Calculated properties

Calculations on Ga4Pd2Sc3 (space group P-6) with DFT (LDA) yield a density of states within about 0.4 eV of the Fermi energy of 0.412 states/eV per atom.
Calculations on the (001) surface of TiVGe (space group P4/nmm) (14.0 Å film) with DFT-r2SCAN yield a density of states within about 0.2 eV of the Fermi energy of 0.727 states/eV per atom, a spin polarization near E_F of 33.52 % and a max. atomic spin moment m_s of 0.861 μ_B.
With DFT-PBEsol, we obtain for a neutral Mo vacancy (next to 6 N) in TiMo3C2N2 (space group P-6m2) (32-atom cell) a density of states within about 0.4 eV of the Fermi energy of 0.630 states/eV per atom.
Calculations on the CuNiTe(001) surface (space group P4/nmm) (11.5 Å thin film) with DFT-r2SCAN yield an E_vac − E_F of 4.3 eV.
With r2SCAN+rVV10, we obtain for the (110) surface of TiNi4Al5 (space group P4/mmm) (6.0 Å film) (remark: doubtful: it includes the strain energy of another functional's geometry) a surface energy of 2.0 J m⁻².
Calculations on Na_Sn in stannite-type copper zinc tin selenide (site fraction 1/4) with DFT-PBEsol yield an energy of substitution of 0.7 eV.
Calculations on AlZn2SrSi (space group I4mm) with PET-MAD-S 1.6 (machine-learned potential) yield a ΔE_f of -0.3 eV/atom.
With MS-PBEl, we obtain for Si_i^0 in dimagnesium silicide (space group P-62m) (calculated in a cell of 54 atoms) a density of states within about 0.4 eV of the Fermi energy of 0.140 states/eV per atom.